First-principles data

r²SCAN run on Hf3Zr3PdSb2 [P31m, no. 157], neutral Pd antisite on the Sb site (Pd_Sb), periodic cell with 27 atoms finished: DOS within ~0.4 eV of EF = 0.828 states/eV per atom
HSE run on SnCo3Ge2 [P6/mmm, no. 191], substitutional In on the Sn site (In_Sn), 1/6 substitution finished: DOS within ~0.4 eV of EF = 0.236 states/eV per atom
LDA run on CaScZn4 [F-43m], Zr substituting for Sc, 1 in 4 finished: DOS within ~0.4 eV of EF = 0.628 states/eV per atom
MS-PBEl run on ScCu8Sn3 [P3m1], neutral Sn vacancy (next to 12 Cu and 4 Sn), 36-atom cell finished: DOS within ~0.4 eV of EF = 0.344 states/eV per atom
TM run on PtBiSb [P2_13, no. 198], neutral Pt antisite on the Bi site (Pt_Bi), periodic cell with 24 atoms finished: DOS within ~0.4 eV of EF = 0.351 states/eV per atom
r²SCAN run on Nb5Ru [P4/mmm, no. 123], neutral Ru monovacancy (V_Ru), periodic cell with 24 atoms finished: DOS within ~0.4 eV of EF = 0.952 states/eV per atom
GGA-PBEsol run on ordered Hf0.25Zr0.5Ti0.25N [I-4m2, no. 119], neutral Zr antisite on the Ti site (Zr_Ti), periodic cell with 32 atoms finished: DOS within ~0.4 eV of EF = 0.362 states/eV per atom
rMS-RPBEl run on Ti2TaSb [P4_2/mmc, no. 131], neutral Sb antisite on the Ta site (Sb_Ta), periodic cell with 32 atoms finished: DOS within ~0.4 eV of EF = 1.048 states/eV per atom